Simulation summary

conversion of Ir(acac)(CO) to IrH(acac)(SH)(CO) by vapor-phase oxidative addition of H2S, acac: acetylacetonate | ωB97X-D3(BJ) | Hirshfeld charge on the Ir in the first reactant 0.11 e | S-H distance (reacting bond in the second reactant) 1.34 Å | S-H Mayer bond order (reacting bond in the second reactant) 0.99 | Hirshfeld charge on the S in the second reactant -0.13 e
gas-phase oxidative addition Ir(MeCp) + H2S → IrH(MeCp)(SH) | ωB97X-D3(BJ) | Hirshfeld charge on the Ir in the first reactant 0.03 e | S-H distance (reacting bond in the second reactant) 1.34 Å | S-H Mayer bond order (reacting bond in the second reactant) 0.99 | Hirshfeld charge on the S in the second reactant -0.13 e